Simulation summary

When CsGeClBr2 (P4mm) is calculated with HSE06, the theoretical energy band gap is 1.00 eV. When Re2S2TeSe (Imm2) (1 + 1 superlattice) is calculated with TASK, the theoretical energy band gap is 0.16 eV. We ran WC on Ti₄Mn₃Rh (P4/mmm) and found that its theoretical energy band gap is 0.00 eV. When hcp Ag is calculated with HSE06, the theoretical energy band gap is 0.00 eV. In the lab, Ag (phase not stated) shows a band gap of 0 eV (a metal, no gap). We ran PBEsol on HgCN₂ (R3̄m) and found that its theoretical energy band gap is 0.66 eV. When ScNi4Zn (F-43m) is calculated with r2SCAN, the theoretical energy band gap is 0.00 eV. We ran HSE06 on MgCdTeSe (P4/mmm) (superlattice period 1 + 1) and found that its theoretical energy band gap is 0.00 eV. We ran HSE12s on CV₂ (P3̄m1) and found that its theoretical energy band gap is 0.00 eV. In experiments on VC0.5 (alloy, orthorhombic, Pbcn), the band gap is 0 eV (a metal, no gap). We ran HSEsol on LaCoInGaBi (Pmmm) (superlattice period 1 + 1) and found that its theoretical energy band gap is 0.00 eV. When C11b TaNi₂ is calculated with PBEsol+DMFT, the theoretical energy band gap is 0.00 eV. We ran HSE06 on Co4LiGaGe2 (P4/mmm) (1 + 1 superlattice) and found that its theoretical energy band gap is 0.00 eV. When Ba₂BiSbO₆ (Cm) (superlattice period 2 + 2) is calculated with HSE06, the theoretical energy band gap is 1.34 eV.